Simulation summary

1. zinc-blende GaP [F-43m], Re on Ga's site: DD-RSH-CAM FWHM at 300 K of the luminescence from hole capture by a centre of charge -1 0.25 eV
2. pristine monoclinic ZrO2(-111), surface Zr atom (bonded to 6 O and H; 1.3 Å below the adsorbate-free surface's top heavy atom) beside intact adsorbed trisilylamine, at a coverage of 0.75/nm²: HSE06 ΔSCF on r2SCAN+rVV10 geometries (remark: its lab check passed, but had no case like this; its calibration, in a metal, may not carry over; at best metastable, as a reacted form is lower; less sure for a transition metal in a compound) Zr 3d5/2 core ionization energy (relative to the vacuum level of the surface with no adsorbate, calibrated using one experimental peak) 186.72 eV
3. In_Hf near the a-HfO2/a-InGa3Zn2O8 interface, 6-coordinated site (all O) in amorphous HfO2, 1.4 Å away from interface 2: HSE06 hybrid DFT (remark: one site in one model) integrated spin density in charge state +1 0.00 μ_B, nearest-neighbor distance of the In atom, to O, charge state +1 2.091 Å, IAO charge of the In atom, charge state +1 1.18 e
4. amorphous In-Zn oxide (In:Zn = 1:2), In atom (bonded to 5 O; 3.13 Å from the defect) at interstitial H (charge -1; as a hydroxyl; nearest metals Zn at 2.4 Å, Zn at 2.5 Å, Zn at 2.5 Å, Zn at 2.5 Å and In at 3.1 Å): r2SCAN meta-GGA (remark: such values missed their lab check, which had only other elements; a learned potential made the glass; it may ionize in a larger cell; metals trap two of the electrons, and in HSE06 such forms are almost never as stable as charge +1; includes a lasting rearrangement of the glass; the sign means little, as η is near 1) nuclear quadrupole interaction constant C_Q(¹¹⁵In) 189 MHz, asymmetry parameter η of the electric field gradient tensor 0.95
5. C2H6 adsorbate on Ni2Al3(10-11), Al-terminated: optB88-vdW//rev-vdW-DF2 (remark: the same calculation in rev-vdW-DF2 missed its lab check) energy of adsorption (negative = exothermic) -0.27 eV, ΔE_form (ref. CH4(g) and H2(g)) 0.44 eV
6. cobalt aluminide (CoAl) [Pm-3m], (110)[001] shear loading, all other σ_ij = 0: RPBE (remark: the same calculation in r2SCAN missed its lab check) τ_ideal (true shear stress, first peak) 20.2 GPa
7. Ge(100)-(2×1) surface with all dimers doubly occupied by Cl (one per dimer atom), recoil ejection of GeCl from the surface, kick 25° from the outward normal at a random open azimuth to the group GeCl as a whole, which has 3 Ge-Ge bonds to the surface and whose Ge lies 2.03 Å below the highest atom, 1.28 nm² cell at 0 K, one trajectory after a recoil of 6.356 eV, the departing fragment being the kicked atoms with any ligands that hung on them, less any that have broken away: r2SCAN molecular dynamics F_restore on the departing fragment, t = 198.44 fs -0.11 eV/Å, F_restore on the departing fragment, t = 242.41 fs 0.96 eV/Å, F_restore on the departing fragment, t = 304.89 fs -1.99 eV/Å, F_restore on the departing fragment, t = 354.01 fs 1.16 eV/Å
8. Si2H6-adsorbed hydroxylated bixbyite In2O3 (111) surface, 3.4 bridging OH groups/nm², molecular adsorption, coverage 0.56 nm⁻²: ωB97M-V//r2SCAN+rVV10 (remark: not checked against measurements; at best metastable, as a reacted form is lower in r2SCAN+rVV10; a bond of the surface opens) adsorption energy, defined as E(adsorbate/surface) − E(surface) − E(free adsorbate) -0.68 eV